He (space group Im-3m), at 1.5 GPa
functional: HSE06+D3
remark: doubtful: two programs disagree under rVV10
volume: 10.1 Å³/atom